Calculated properties

tetragonal NiPdSi4 (No. 123) by HSE06 (remark: doubtful: it includes the strain energy of another functional's geometry) => excess enthalpy over a mechanical mixture of Fm-3m NiSi2 and Fm-3m PdSi2 15.35 meV atom⁻¹